Task: estimate the r²SCAN result for GdP5 (gadolinium phosphide) (#11).
Answer: electrons per atom (filled shells, Gd 5d) 1.9, band centre from the valence band top (filled shells, Gd 5d) -2.91 eV, electrons per atom (filled shells, Gd 4f) 7.1, band centre from the valence band top (filled shells, Gd 4f) -5.23 eV, electrons per atom (filled shells, P 3p) 3.5 and band centre from the valence band top (filled shells, P 3p) -3.86 eV

Q: What does r²SCAN give for intermetallic IrGa2 (#63)?
A: The electrons per atom (filled shells, Ir 5d) is 8.0, the band centre from the Fermi level (filled shells, Ir 5d) is -3.30 eV, the electrons per atom (filled shells, Ga 4s) is 1.0, the band centre from the Fermi level (filled shells, Ga 4s) is -7.34 eV, the electrons per atom (filled shells, Ga 4p) is 2.1 and the band centre from the Fermi level (filled shells, Ga 4p) is -4.52 eV.

Task: estimate the r²SCAN result for intermetallic LaSc2In2 (#127).
Answer: electrons per atom (filled shells, La 5d) 2.3, band centre from the Fermi level (filled shells, La 5d) -1.40 eV, electrons per atom (filled shells, La 4f) 0.1, band centre from the Fermi level (filled shells, La 4f) -0.98 eV, electrons per atom (filled shells, Sc 3d) 1.8 and band centre from the Fermi level (filled shells, Sc 3d) -1.37 eV

Q: What does r²SCAN give for La6FeGe2 (lanthanum iron germanide) (#189)?
A: The electrons per atom (filled shells, La 5d) is 2.3, the band centre from the Fermi level (filled shells, La 5d) is -1.55 eV, the electrons per atom (filled shells, La 4f) is 0.2, the band centre from the Fermi level (filled shells, La 4f) is -1.14 eV, the electrons per atom (filled shells, Fe 3d) is 6.6 and the band centre from the Fermi level (filled shells, Fe 3d) is -2.59 eV.

Q: What does r²SCAN give for Sr2Ag3Sn5 (Ibam)?
A: The electrons per atom (filled shells, Ag 4d) is 9.8, the band centre from the Fermi level (filled shells, Ag 4d) is -5.29 eV, the electrons per atom (filled shells, Sn 5s) is 1.6, the band centre from the Fermi level (filled shells, Sn 5s) is -7.40 eV, the electrons per atom (filled shells, Sn 5p) is 3.1 and the band centre from the Fermi level (filled shells, Sn 5p) is -2.85 eV.

Q: What does r2SCAN+rVV10 give for TlScSn2Br8 (thallium scandium tin bromide) (#2)?
A: The electrons per atom (filled shells, Tl 6s) is 2.0, the band centre from the valence band top (filled shells, Tl 6s) is -3.64 eV, the electrons per atom (filled shells, Tl 6p) is 0.8, the electrons per atom (filled shells, Sc 3d) is 1.5, the electrons per atom (filled shells, Sn 5s) is 1.9 and the band centre from the valence band top (filled shells, Sn 5s) is -4.92 eV.

Task: estimate the r2SCAN+rVV10 result for C14H15N5S (P-1).
Answer: electrons per atom (filled shells, S 3p) 3.9 and band centre from the valence band top (filled shells, S 3p) -4.01 eV

Task: estimate the r²SCAN result for Fe2SnP (iron tin phosphide) (#59).
Answer: electrons per atom (filled shells, Fe 3d) 6.9, band centre from the Fermi level (filled shells, Fe 3d) -2.51 eV, electrons per atom (filled shells, Sn 5s) 1.5, band centre from the Fermi level (filled shells, Sn 5s) -7.58 eV, electrons per atom (filled shells, Sn 5p) 2.7 and band centre from the Fermi level (filled shells, Sn 5p) -3.47 eV

Q: What does r²SCAN give for intermetallic Hf3Pd2Zn (#99)?
A: The electrons per atom (filled shells, Hf 5d) is 3.1, the band centre from the Fermi level (filled shells, Hf 5d) is -1.95 eV, the electrons per atom (filled shells, Pd 4d) is 9.3, the band centre from the Fermi level (filled shells, Pd 4d) is -3.72 eV, the electrons per atom (filled shells, Zn 3d) is 9.9 and the band centre from the Fermi level (filled shells, Zn 3d) is -7.53 eV.

Q: What does r2SCAN+rVV10 give for C10H8Cl2F4Hg2O2 (#2)?
A: The electrons per atom (filled shells, O 2p) is 4.5, the band centre from the valence band top (filled shells, O 2p) is -3.71 eV, the electrons per atom (filled shells, Cl 3p) is 5.6, the band centre from the valence band top (filled shells, Cl 3p) is -1.59 eV, the electrons per atom (filled shells, F 2p) is 5.2 and the band centre from the valence band top (filled shells, F 2p) is -5.81 eV.

Q: What does r²SCAN give for Mg3Mo2O11Se (#2)?
A: The electrons per atom (filled shells, Mo 4d) is 3.4, the band centre from the valence band top (filled shells, Mo 4d) is -4.52 eV, the electrons per atom (filled shells, Se 4p) is 2.1, the band centre from the valence band top (filled shells, Se 4p) is -4.46 eV, the electrons per atom (filled shells, O 2p) is 4.9 and the band centre from the valence band top (filled shells, O 2p) is -2.68 eV.

Task: estimate the r²SCAN result for RbZn2In2F7 (rubidium zinc indium fluoride) (#155).
Answer: electrons per atom (filled shells, In 5p) 0.7, band centre from the valence band top (filled shells, In 5p) -3.66 eV, electrons per atom (filled shells, F 2p) 5.7 and band centre from the valence band top (filled shells, F 2p) -5.41 eV

Q: What does r²SCAN give for intermetallic HfZrMnCo (#216)?
A: The electrons per atom (filled shells, Co 3d) is 7.8 and the band centre from the Fermi level (filled shells, Co 3d) is -2.26 eV.

Q: What does r²SCAN give for intermetallic CaAg6Ga6 (#71)?
A: The electrons per atom (filled shells, Ag 4d) is 9.8, the band centre from the Fermi level (filled shells, Ag 4d) is -5.38 eV, the electrons per atom (filled shells, Ga 4s) is 1.2, the band centre from the Fermi level (filled shells, Ga 4s) is -6.73 eV, the electrons per atom (filled shells, Ga 4p) is 2.5 and the band centre from the Fermi level (filled shells, Ga 4p) is -3.97 eV.

Q: What does r²SCAN give for Zr3Ni2Pd2Sb4 (Pm)?
A: The electrons per atom (filled shells, Zr 4d) is 3.1, the band centre from the Fermi level (filled shells, Zr 4d) is -2.60 eV, the electrons per atom (filled shells, Ni 3d) is 8.9, the band centre from the Fermi level (filled shells, Ni 3d) is -2.22 eV, the electrons per atom (filled shells, Pd 4d) is 9.3 and the band centre from the Fermi level (filled shells, Pd 4d) is -3.57 eV.

Q: What does r2SCAN+rVV10 give for K2SeBr6 (P4/mnc)?
A: The electrons per atom (filled shells, K 3p) is 6.0, the band centre from the valence band top (filled shells, K 3p) is -12.22 eV, the electrons per atom (filled shells, Se 4p) is 3.2, the electrons per atom (filled shells, Br 4p) is 5.4 and the band centre from the valence band top (filled shells, Br 4p) is -1.36 eV.

Q: What does r2SCAN+U give for Co3Ni2Te3O16 (#8)?
A: The electrons per atom (filled shells, Te 5p) is 1.3, the band centre from the valence band top (filled shells, Te 5p) is -6.53 eV, the electrons per atom (filled shells, O 2p) is 4.9 and the band centre from the valence band top (filled shells, O 2p) is -3.65 eV.

Q: What does r²SCAN give for intermetallic Ba2MgCu3Sn4 (#115)?
A: The electrons per atom (filled shells, Sn 5p) is 3.5 and the band centre from the Fermi level (filled shells, Sn 5p) is -2.14 eV.

Task: estimate the r²SCAN result for intermetallic La4MgRu2 (#1).
Answer: electrons per atom (filled shells, La 5d) 2.2, band centre from the Fermi level (filled shells, La 5d) -1.66 eV, electrons per atom (filled shells, La 4f) 0.2, band centre from the Fermi level (filled shells, La 4f) -1.64 eV, electrons per atom (filled shells, Ru 4d) 7.4 and band centre from the Fermi level (filled shells, Ru 4d) -2.09 eV

Task: estimate the r²SCAN result for intermetallic PtCu4Au5 (#123).
Answer: electrons per atom (filled shells, Pt 5d) 9.2, band centre from the Fermi level (filled shells, Pt 5d) -2.56 eV, electrons per atom (filled shells, Cu 3d) 9.8, band centre from the Fermi level (filled shells, Cu 3d) -2.51 eV, electrons per atom (filled shells, Au 5d) 9.7 and band centre from the Fermi level (filled shells, Au 5d) -4.71 eV

Task: estimate the r²SCAN result for intermetallic FeCoNiIr (#47).
Answer: electrons per atom (filled shells, Ir 5d) 8.1 and band centre from the Fermi level (filled shells, Ir 5d) -3.26 eV

Q: What does r2SCAN+rVV10 give for Ag3SiTe4 (#121)?
A: The electrons per atom (filled shells, Ag 4d) is 9.8, the band centre from the Fermi level (filled shells, Ag 4d) is -4.06 eV, the electrons per atom (filled shells, Si 3p) is 2.5, the electrons per atom (filled shells, Te 5s) is 1.8, the band centre from the Fermi level (filled shells, Te 5s) is -11.25 eV and the electrons per atom (filled shells, Te 5p) is 4.5.

Task: estimate the r²SCAN result for intermetallic LaMg4Cu2 (#65).
Answer: electrons per atom (filled shells, La 5d) 2.5, band centre from the Fermi level (filled shells, La 5d) -1.78 eV, electrons per atom (filled shells, La 4f) 0.1, band centre from the Fermi level (filled shells, La 4f) -1.43 eV, electrons per atom (filled shells, Cu 3d) 9.8 and band centre from the Fermi level (filled shells, Cu 3d) -3.05 eV

Task: estimate the r2SCAN+U+rVV10 result for NaVCl4 (sodium vanadium chloride) (#15).
Answer: electrons per atom (filled shells, V 3d) 3.4, band centre from the valence band top (filled shells, V 3d) -1.94 eV, electrons per atom (filled shells, Cl 3p) 5.5 and band centre from the valence band top (filled shells, Cl 3p) -2.52 eV

Q: What does r²SCAN give for YbEuH2Br2 (#99)?
A: The electrons per atom (filled shells, Yb 4f) is 13.9, the band centre from the valence band top (filled shells, Yb 4f) is -0.07 eV, the electrons per atom (filled shells, H 1s) is 1.2, the band centre from the valence band top (filled shells, H 1s) is -4.81 eV, the electrons per atom (filled shells, Br 4p) is 5.3 and the band centre from the valence band top (filled shells, Br 4p) is -5.48 eV.

Q: What does r²SCAN give for intermetallic La4RhIn12 (#229)?
A: The electrons per atom (filled shells, La 5d) is 2.4, the band centre from the Fermi level (filled shells, La 5d) is -2.07 eV, the electrons per atom (filled shells, La 4f) is 0.1, the band centre from the Fermi level (filled shells, La 4f) is -1.19 eV, the electrons per atom (filled shells, Rh 4d) is 8.5 and the band centre from the Fermi level (filled shells, Rh 4d) is -2.23 eV.

Task: estimate the r²SCAN result for Mo3PdN (molybdenum palladium nitride) (#221).
Answer: electrons per atom (filled shells, Mo 4d) 5.0, band centre from the Fermi level (filled shells, Mo 4d) -2.72 eV, electrons per atom (filled shells, Pd 4d) 9.1, band centre from the Fermi level (filled shells, Pd 4d) -3.56 eV, electrons per atom (filled shells, N 2p) 4.0 and band centre from the Fermi level (filled shells, N 2p) -6.86 eV

Task: estimate the r²SCAN result for Zr4CoAl (P4/mcc).
Answer: electrons per atom (filled shells, Zr 4d) 3.1, band centre from the Fermi level (filled shells, Zr 4d) -1.38 eV, electrons per atom (filled shells, Co 3d) 7.9, band centre from the Fermi level (filled shells, Co 3d) -1.99 eV, electrons per atom (filled shells, Al 3p) 2.4 and band centre from the Fermi level (filled shells, Al 3p) -2.05 eV

Q: What does r2SCAN+U give for ZnNiHfO4 (zinc nickel hafnium oxide) (#74)?
A: The electrons per atom (filled shells, O 2p) is 5.1 and the band centre from the valence band top (filled shells, O 2p) is -3.18 eV.

Q: What does r²SCAN give for intermetallic MgHfPd (#129)?
A: The electrons per atom (filled shells, Hf 5d) is 3.0, the band centre from the Fermi level (filled shells, Hf 5d) is -1.82 eV, the electrons per atom (filled shells, Pd 4d) is 9.4 and the band centre from the Fermi level (filled shells, Pd 4d) is -3.66 eV.

Task: estimate the r²SCAN result for intermetallic La8CoPt2 (#12).
Answer: electrons per atom (filled shells, Pt 5d) 8.8 and band centre from the Fermi level (filled shells, Pt 5d) -3.63 eV

Task: estimate the r2SCAN+rVV10 result for Fr5Pt3N3 (francium platinum nitride) (#189).
Answer: electrons per atom (filled shells, Pt 5d) 8.5, band centre from the Fermi level (filled shells, Pt 5d) -3.77 eV, electrons per atom (filled shells, N 2p) 4.3 and band centre from the Fermi level (filled shells, N 2p) -4.44 eV